First-principles data

* aqueous cleavage of the Si-O bond of Si(OH)2-O in the ring Si(OH)2O(SiH2O)2 (a cluster model of strained SiO2) by HF2⁻ with NH4⁺, 3 extra explicit H2O, [preassociated etchant] = 1 M, associative mechanism: LC-ωPBE-D3(BJ)/SMD//B3LYP-D4 (remark: this method missed its lab check; the change with temperature is unreliable) log10 of the Eyring rate per bond in s⁻¹ (80 °C, 1 mol/L of preassociated etchant) 2.3
* CH3CC* → CH2CC* + H* on the Al-terminated Ni2Al3(10-11) surface: r2SCAN+rVV10//rev-vdW-DF2 (remark: not checked against measurements) reaction energy (each species adsorbed separately) -0.10 eV
* excess fluorine atom in a-Ru80P20, one simulated sample, most stable site, local environment of Ru at 2.06, 2.11, 2.51 and 2.61 Å, neglecting zero-point motion: DFT (r2SCAN) (remark: not checked against measurements; a learned potential made the glass) solution energy at the most stable site (per atom, from F2 gas) -1.19 eV
* 4H-carborundum [P63mc, #186], Cl_C–Be_Si center, 4H polytype, charge 0, spin 1/2, on the hexagonal site of C and the quasi-cubic site of Si, about C1 symmetry, nucleus: Si with 3 C at 1.83 Å, 1 Cl at 2.50 Å and 3 Si at 2.63 to 2.65 Å, with the most spin: PBEsol on HSE06 geometries net spin on the atom (in its Voronoi cell) 0.258 electrons
* Ge4Se3S [P-1], N on Se's site, an ordered alloy, on the 2i site with 3 Ge neighbours at a mean 2.56 Å: r2SCAN+rVV10 distance from the N atom to its nearest neighbour, Ge (charge 0) 1.87 Å, displacement of the N atom from the lattice site (charge 0) 0.50 Å, distance from the N atom to its nearest neighbour, Ge (charge -1) 1.93 Å, displacement of the N atom from the lattice site (charge -1) 0.49 Å
* a bilayer of ZrSSe (Se-Zr-S from the bottom) on PtSe2 sliding from AbC AbC to AbC BcA stacking, sites lettered from the bottom, anions in capitals, strained to a common lattice: DFT-LDA (remark: not checked against measurements) lattice constant 3.668 Å
* alpha-quartz silicon(IV) oxide [P3221, #154], Hf_Si–C_Si center, charge +1, spin 1/2, about C1 symmetry, nucleus: Hf with 4 O at 1.89 to 2.04 Å, part of the defect, 2.94 Å from the atom with the most spin: DD-PBE0 on HSE06 geometries net spin on the atom (in its Voronoi cell) -0.001 electrons
* Mg-Hf co-doped wurtzite AlN with 16.7% Mg and 16.7% Hf on the cation sites, biaxially strained (+1%) (0001) film, single Al32Mg8Hf8N48 SQS, coherent polarization reversal through the layered hexagonal phase: r2SCAN+rVV10 mean travel of the anions relative to the cations 1.043 Å, effective charge of an anion over its travel -3.03 e
* aqueous-phase scission of the germanium–oxygen bond in Ge(OGeH3)2(OH)-OGeH3 (a molecular model for GeO2) by HCl, 3 extra explicit H2O, [preassociated etchant] = 1 M, associative mechanism: ωB97M-V/C-PCM//B3LYP-D4 (remark: this method missed its lab check) Gibbs energy of the reactant complex relative to the separated reactants (25 °C) 15.3 kJ/mol, Gibbs energy of the first transition state relative to the separated reactants (Ge-Cl forms and H transfer, 25 °C) 9.4 kJ/mol, Gibbs energy of the first intermediate relative to the separated reactants (adduct, 25 °C) 6.7 kJ/mol, Gibbs energy of the second intermediate relative to the separated reactants (adduct, 25 °C) 7.5 kJ/mol, Gibbs energy of the second transition state relative to the separated reactants (Ge-O breaks, 25 °C) 17.6 kJ/mol, Gibbs energy of the product complex relative to the separated reactants (25 °C) 18.1 kJ/mol
* Ta5N6 [P63/mcm], Cd migration by the interstitial mechanism: DFT (r2SCAN) Bader charge of Cd (in the lowest state) 1.17 e, magnetic moment of Cd (in the lowest state) 0 μB, relaxation volume (in the lowest state) 11.7 Å³, shortest Cd-N distance (in the lowest state) 2.24 Å
* 4L GaS (stacking sequence AbbA CaaC AccA CbbC, from the bottom), anion positions in capital letters, lowest atomic plane first: HSE06 on r2SCAN+rVV10 geometries (remark: not checked against measurements) mean electrostatic potential at layer 2's atoms minus layer 1's (from the bottom) 14.1 mV, mean electrostatic potential at layer 3's atoms minus layer 2's (from the bottom) 0.0 mV, mean electrostatic potential at layer 4's atoms minus layer 3's (from the bottom) -14.0 mV
* first transition state in the aqueous cleavage of the Si-O bond of SiF3-OH by H2PO4⁻, 3 further explicit waters, etchant at 1 mol/L, associative path; at this point: Si-O forms: ωB97M-V/SMD//B3LYP-D4 Si-O Wiberg bond order (bond to the leaving group) 0.87, intrinsic atomic orbital charge on the central Si 2.08 e, intrinsic atomic orbital charge on the leaving O -0.94 e, Si-O Wiberg bond order (forming bond) 0.13
* cubic gallium monophosphide (GaP) [F-43m, #216], primary Ga recoil, T = 0 K, 144 atoms, CN = 4 (P), initial velocity along [-1 0.15 0.55], 46° off the PKA→bonded neighbor vector, impact parameter b = 1.1 Å to P 4.4 Å ahead: r2SCAN molecular dynamics greatest kinetic energy of any other atom (after a recoil of 20.6 eV) 4.1 eV, greatest kinetic energy of any other atom (after a recoil of 24.8 eV) 6.2 eV, greatest kinetic energy of any other atom (after a recoil of 27.1 eV) 7.5 eV, greatest kinetic energy of any other atom (after a recoil of 29.7 eV) 8.9 eV
* bixbyite In2O3 [Ia-3], Ir on In's site, charge +3, spin 3/2, on the In site with 6 O at a mean 2.18 Å, about S6 symmetry: DD-PBE0 on HSE06 geometries net spin on all the In atoms 0.04 electrons, net spin on all the Ir atoms 1.63 electrons, net spin on all the O atoms 1.33 electrons
* BCl3* on Rh(100): optB88-vdW//rev-vdW-DF2 (remark: the same calculation in rev-vdW-DF2 missed its lab check on binding energies) harmonic free energy of adsorption at 10 Pa (200 °C) -0.33 eV, harmonic free energy of adsorption at 10 Pa (300 °C) -0.08 eV, harmonic free energy of adsorption at 10 Pa (400 °C) 0.16 eV
* PtAl2 [Fm-3m], interstitial P, P takes a site of Pt and pushes that atom out, under 1 bar each of PH3 and H2, if no compound forms: r2SCAN+rVV10 on rescaled r2SCAN geometries (remark: not checked against measurements; the lowest interstitial has a host atom off its site, which may take a high barrier to reach; in the undisturbed crystal it would dissolve less, bind to vacancies much more strongly and perhaps move faster; beyond the dilute limit, so only a formal value) log10 of the solubility in P atoms per host atom (100 °C) 5.0, log10 of the solubility in P atoms per host atom (400 °C) 3.4, log10 of the solubility in P atoms per host atom (800 °C) 2.9
* interstitial O near the interface of Al2O3 on GaN(0001), 3.8 Å into the amorphous Al2O3 from interface 1, the Ga face, (0001), of GaN against Al2O3, bonded to 2 Al + 1 Ga at charge 0, bonded to 2 Al + 1 Ga at charge -2, Fermi level at the VBM of GaN, against O2 molecules: HISS (remark: one site in one model; the defect moves or rebonds away from this site; not checked against measurements) formation energy (charge 0) 0.62 eV, formation energy (charge -1) 2.34 eV
* InAlP2 (P-4m2) with Cd on 6.25% of the In sites (6.8×10²⁰ cm⁻³), ordered alloy, periodic array of neutral dopants, at the undoped r2SCAN lattice, no spin-orbit coupling: TASK on r2SCAN geometries (remark: not checked against measurements) band velocity relative to the undoped band's (corrected for the array's band folding, at the Fermi surface) 0.95, spectral weight kept by the unfolded band (at the Fermi surface) 85 %, share of the band on Cd (at the Fermi surface) 4.7 %, share of the band on the replaced atom before doping (at the Fermi surface) 1.0 %
* rhombohedral lanthanum aluminum oxide, interstitial Ca diffusion, path: the lowest for long-range travel along one line, charge +2: DFT (PBEsol) (remark: rough, as the host's stress is far from linear; a rival form or path lies close; an unconfirmed saddle; not checked against measurements) migration volume (positive if pressure raises the barrier) 3.6 Å³, slope of the migration barrier with tensile biaxial strain in the (001) plane -237 meV/%, slope of the migration barrier with tensile strain under uniaxial stress along [100] (minimum over orientations) -213 meV/%, slope of the migration barrier with tensile strain under uniaxial stress along [100] (maximum over orientations) 125 meV/%
* tetragonal SrTiO3 [I4/mcm], Au on Ti's site, charge -2, spin 1/2, about C1 symmetry, nucleus: Ti with 6 O at 1.84 to 2.09 Å, 3.92 Å from the atom with the most spin: DD-PBE0 on HSE06 geometries (remark: hardly checked against measurements for such a metal; this charge is never the stable one; some of the distortion may be the host's own) isotropic ⁴⁷Ti hyperfine coupling a -6.84 MHz, axial ⁴⁷Ti hyperfine coupling b (A∥ = a + 2b) -1.47 MHz
* monoclinic zirconium oxide (ZrO2) [P21/c, #14], baddeleyite, a < b < c, β = 99°, uniaxial tensile stress along [001]: DFT (r2SCAN) transverse strain (perpendicular to the load and to [010], at 1% tensile strain) 0.0 %, transverse strain (perpendicular to the load and to [010], at 2.5% tensile strain) -0.2 %, transverse strain (perpendicular to the load and to [010], at 3.8% tensile strain) -0.4 %, transverse strain (perpendicular to the load and to [010], at 5% tensile strain) -0.5 %, transverse strain (perpendicular to the load and to [010], at 6.2% tensile strain) -0.7 %, transverse strain (perpendicular to the load and to [010], at 7.5% tensile strain) -0.7 %
* amorphous multicomponent oxide with In, Ga and Zn cations in a mole ratio of 1:4:1, Ga atom (bonded to 4 O; 3.30 Å from the defect) at interstitial H (charge -1; as H on metal; nearest metals Ga at 1.7 Å, Ga at 1.8 Å, Ga at 2.6 Å, Zn at 2.7 Å and In at 3.1 Å): DFT (r2SCAN) (remark: such values missed their lab check; a learned potential made the glass; usually not the lowest form at this charge) quadrupole coupling C_Q of ⁷¹Ga -24.0 MHz, field-gradient asymmetry η 0.57
* zinc-blende CdTe [F-43m], I on Te's site next to a vacancy of Cd, charge -1, atom: I with 3 Cd at 2.98 Å, part of the defect: r2SCAN ΔSCF (remark: such values missed their lab check, which had only other elements) core-level I 3d binding-energy shift (relative to I on Te's site at charge +1) -0.74 eV, initial-state part of the I 3d shift (relative to I on Te's site at charge +1) -0.79 eV, final-state (screening) part of the I 3d shift (relative to I on Te's site at charge +1) 0.05 eV
* zero-bias junction of w-Al0.67Sc0.33N(0001) with Ti-terminated TiN(111) on both sides, 8 cation planes thick, ordered alloy with zigzag chains of the rarer cation, rock-salt TiN strained to fit the film, single domain, with 1/3 O added for each outermost cation at its top interface: PBEsol on r2SCAN+rVV10 geometries (remark: not checked against measurements; the electrode is strained by up to 5.6%; an interface reacted; sensitive to spin; carriers spilled into the film in r2SCAN+rVV10, so barriers and fields reflect a pinned band edge, not the interface) difference between the polarities in the two interfaces' mean electron barrier (polarized up minus down) 0.26 eV